Calculated properties

compound & space group & system & theory & remark & result \\
\hline
amorphous ternary oxide containing indium and gallium in a mole ratio of 1 to 2 & - & O atom (neighbours Ga at 1.94 Å (which has 5 O), In at 2.20 Å (6 O), In at 2.22 Å (5 O), In at 2.46 Å (5 O); 1.55 Å from the defect) at an O vacancy (charge 0; the missing O was bonded to 2 In and 1 Ga; nearest metals Ga at 1.6 Å, In at 1.7 Å, In at 2.7 Å, In at 2.9 Å and Ga at 3.4 Å) & LAK ΔSCF on r2SCAN geometries & not checked against measurements; a learned potential made the glass & ΔBE(O 1s) relative to the O mean in the defect-free film -0.52 eV \\
(211) twin boundary in θ-CuAl$_2$ with Ni at the Cu site & - & GB solute coverage = 1.36 atoms nm⁻² & GGA-PBEsol & not checked against measurements; may include another fault beside the boundary & segregation energy relative to the equivalent site in bulk CuAl$_2$ (negative if bound), most stable site -0.17 eV \\
cubic La2O3 & Ia-3 & interstitial Ar, with the pure elements as reservoirs & HSE06 hybrid DFT & a lower state may be missing; not checked against measurements & formation energy ΔE$_f$ with the Fermi level at the center of the bandgap 3.02 eV; defect charge state q (E$_F$ at midgap) 0.00 e; formation energy in the 0 charge state with the Fermi level at the valence band maximum 3.02 eV; formation energy in the -1 charge state with the Fermi level at the valence band maximum 7.57 eV \\
reaction Ru(CH2CHCHCH2)(PhEt)* → Ru(CH2CHCHCH)(PhEt)* + H* on Ru(0001) precovered with 7.5 CO per nm² & - & 1.59 nm² cell, PhEt: ethylbenzene & harmonic transition-state theory on rev-vdW-DF2 & this method missed its lab check on clean surfaces' barriers; an adsorbate's ring lies on the surface, and has nearly left its metal; an adsorbed state may be short-lived; may be too fast, as any rise to the separated fragments isn't counted & log10 of the rate constant of the forward reaction in s⁻¹ at 200 °C 10.6; log10 of the rate constant of the forward reaction in s⁻¹ at 300 °C 11.2; log10 of the rate constant of the forward reaction in s⁻¹ at 400 °C 11.6 \\
amorphous HfF$_4$ & - & ligand transfer F* + Zn(C2H5)2 → C2H5* + ZnF(C2H5), which hands C2H5 to a top Hf atom (originally bonded to 6 F), 1.39 nm² supercell & r2SCAN+rVV10 & one site of one small amorphous model & interatomic C-Hf distance in the activated complex (bond made by the reaction) 2.28 Å; interatomic Zn-F distance in the activated complex (bond made by the reaction) 1.94 Å; zinc-carbon distance in the transition-state geometry, for the bond that breaks 2.50 Å; fluorine-hafnium distance in the transition-state geometry, for the bond that breaks 2.05 Å; lower bound on the imaginary frequency of the first-order saddle point 67 cm^-1 \\
amorphous phase of In-Ga-Zn-O with 3:1:2 cation stoichiometry & - & In atom (with a share of the trapped electrons; neighbours O at 2.12, 2.22 and 2.26 Å; nearest metal Zn at 3.05 Å; 1.47 Å from the defect) at an O vacancy with one H 2.8 Å away (charge -1; as H on metal; the missing O was bonded to 2 In, 1 Ga and 1 Zn; the metals nearest to the vacant site are In at 1.5 Å, In at 2.1 Å, Zn at 2.2 Å, Ga at 2.2 Å and Ga at 3.4 Å) & r2SCAN meta-GGA & a learned potential made the glass; metals trap two of the electrons, and in HSE06 such forms are almost never as stable as charge +1 & s-electron gain inside the atomic sphere vs. the same atom with no defect 0.18 \\
O diffusion along the Σ9 (221)[1$\bar{1}$0] STGB in fcc Ir & - & - & GGA-PBEsol & the same calculation in r2SCAN missed its lab check & energy penalty for substitutional occupancy by O relative to its most stable state there 0.00 eV; E(O_i) − E(most stable O state there) 0.04 eV \\
H interstitial in an amorphous In-Si mixed oxide (In:Si = 5:1 by moles of metal) & - & average over sites & DD-PBE0 & a learned potential made the glass; not checked against measurements; only 6 of 18 sites gave a value; in r2SCAN it would probably ionise first at some sites; a larger cell would probably lower r2SCAN's barrier at some sites & minimum barrier for a single hop converting M–H to hydroxyl, q = -1 0.97 eV \\
step CoH(PF$_3$)$_4$* + H* → Co(PF$_3$)$_4$* + H$_2$* on Si-terminated CoSi$_2$(111) at a pre-existing H coverage of 8.1 per nm² & - & supercell area of 1.49 nm² & harmonic transition-state theory on rev-vdW-DF2 & this method missed its lab check on clean surfaces' barriers; the layer has a lower arrangement that the search missed; may be too fast, as any rise to the separated fragments isn't counted; further bonds break past the saddle & log10 of the forward rate coefficient in s⁻¹ per surface site at 200 °C, for unit coverages of the reactants 1.6; log10 of the forward rate coefficient in s⁻¹ per surface site at 300 °C, for unit coverages of the reactants 3.7; log10 of the forward rate coefficient in s⁻¹ per surface site at 400 °C, for unit coverages of the reactants 5.2 \\
hydroxylated α-Al2O3(1-102), with 4.1 terminal OH and 4.1 bridging OH per nm² & - & band of the bend of OH bonded to Al and Hf (the lower in wavenumber of 2 such; one mode per cell) at the reacting site after the step O-H* + HfCl4 → O-HfCl3* + HCl, 1.2 nm² cell & GGA-PBEsol & such values missed their lab check in r2SCAN+rVV10; the product may have lower forms & vibrational frequency in the harmonic approximation 819 cm^-1 \\
bromellite (BeO) & - & complex of an O monovacancy and Li replacing Be (VO–LiBe), charge -1, atom: Li with 3 O at 1.83 to 1.85 Å, part of the defect & r2SCAN meta-GGA & leaves out electrons in basins with no nucleus & ground-state Bader charge of Li 0.81 e \\
amorphous phase of In-Ga-Zn-O with 5:1:3 cation stoichiometry & - & O atom (bonded to 3 In and 1 Ga; 3.95 Å from the defect) at interstitial H (charge +1; as a hydroxyl; nearest metals In at 2.5 Å, In at 2.6 Å, Zn at 2.6 Å, In at 2.7 Å and Zn at 2.7 Å) & LAK on r2SCAN geometries & such values missed their lab check; a learned potential made the glass & ¹⁷O quadrupole coupling constant (C_Q) 1.09 MHz \\
amorphous phase of In-Ga-Zn-O with 3:1:1 cation stoichiometry & - & Ga atom (neighbours O at 1.89, 1.95, 2.04, 2.05, 2.08 and 2.22 Å; nearest metal Ga at 2.89 Å; 6.03 Å from the defect) at an O vacancy holding one H (charge 0; as H on metal; the missing O was bonded to 2 In and 2 Zn; nearest metals Zn at 1.9 Å, In at 2.3 Å, In at 2.3 Å, Zn at 2.5 Å and Zn at 3.1 Å) & LAK on r2SCAN geometries & a learned potential made the glass; it may ionize in a larger cell; this form is never the stable one in HSE06 & integrated s spin density within the atom's PAW sphere 0.007 electrons; p-orbital spin population in the atom's PAW sphere 0.004 electrons; atomic d spin population ρ$_d$ within the PAW radius 0.001 electrons \\
amorphous ternary oxide containing gallium and zinc in a mole ratio of 2 to 1 & - & O atom (bonded to 1 Ga and 3 Zn; 3.38 Å from the defect) at an O vacancy (charge 0; the missing O was bonded to 2 Ga and 2 Zn; nearest metals Zn at 2.1 Å, Ga at 2.2 Å, Ga at 2.2 Å, Zn at 2.3 Å and Ga at 3.5 Å) & LAK on r2SCAN geometries & such values missed their lab check; a learned potential made the glass; the sign means little, as η is near 1 & ¹⁷O quadrupole coupling constant (C_Q) 1.23 MHz \\
bare Ta(110) surface & - & reaction F* + SiF3* → SiF4 (ligand's removal by a reducing agent's fragment; following SiF4 → SiF3* + F*; the grafted Si is bonded to three Ta of the surface), 1.23 nm² supercell & r2SCAN+rVV10 & not checked against measurements; other bonds change too & reaction energy to the separated products 2.32 eV; ΔE$_r$ to the adsorbed product state, prior to desorption 0.12 eV; energy needed to release the adsorbed product into the gas phase 2.19 eV \\
tantalum nitride Ta$_4$N$_5$ & I4/m & interstitial O ($\mathrm{O_{i}}$), lowest-energy site, O coordinated by 3 Ta and 4 N, relative to gas-phase O$_2$ & RPBE on rescaled r2SCAN geometries & not checked against measurements & E$_{sol}$ (no ZPE) 1.27 eV; ZPE-corrected solution energy (ZPE from r2SCAN) 1.34 eV \\